ZnInAsTe in R3m, element: Te by r²SCAN, initial state alone => site-averaged Te 3d5/2 BE (initial-state approximation) 571.48 eV, range of initial-state Te 3d5/2 binding energies across sites 0.00 eV